Calculated properties

V4Zn2O9 [P-1, #2] | r²SCAN+U | shear modulus μ: 80 GPa | modulus of elasticity in tension: 213 GPa
Cd2AuSbS4 [P-3m1] | DFT-r2SCAN | shear modulus μ: 13 GPa | modulus of elasticity in tension: 36 GPa
TcHfSb [F-43m, #216] | DFT-r2SCAN | shear modulus μ: 30 GPa | modulus of elasticity in tension: 83 GPa
Li7SbS2 [Imm2, #44] | r²SCAN+rVV10 | shear modulus μ: 25 GPa | modulus of elasticity in tension: 60 GPa
GaPd6Sb2 [P-62m, #189] | DFT-r2SCAN | shear modulus μ: 38 GPa | modulus of elasticity in tension: 105 GPa
Mn4ZnO5 [I-4, #82] | r²SCAN+U | shear modulus μ: 28 GPa | modulus of elasticity in tension: 79 GPa
MoFeCsO5 [P2_12_12_1, #19] | DFT-r2SCAN | shear modulus μ: 8 GPa | modulus of elasticity in tension: 21 GPa
Mo2Fe3CsO11 [P321, #150] | r²SCAN+U | shear modulus μ: 18 GPa | modulus of elasticity in tension: 45 GPa
AlFeAc2O6 [P4/nbm, #125] | r²SCAN+U | shear modulus μ: 108 GPa | modulus of elasticity in tension: 273 GPa
FeMn2WZr2 [Cmcm, #63] | DFT-r2SCAN | shear modulus μ: 74 GPa | modulus of elasticity in tension: 186 GPa
BaNiSe2O6 [R-3, #148] | r²SCAN+U | shear modulus μ: 25 GPa | modulus of elasticity in tension: 67 GPa
LiMgPdSn-type SnCoFeTi | DFT-r2SCAN | shear modulus μ: 93 GPa | modulus of elasticity in tension: 231 GPa
Mg3Pd5Ti3O19 [P-1] | r²SCAN+U | shear modulus μ: 58 GPa | modulus of elasticity in tension: 144 GPa
PtNi [Pmma, #51] | DFT-r2SCAN | shear modulus μ: 85 GPa | modulus of elasticity in tension: 226 GPa
BeCN2 [Cc, #9] | DFT-r2SCAN | shear modulus μ: 163 GPa | modulus of elasticity in tension: 387 GPa
CuSi2O5 [Pmma, #51] | r²SCAN+U | shear modulus μ: 35 GPa | modulus of elasticity in tension: 86 GPa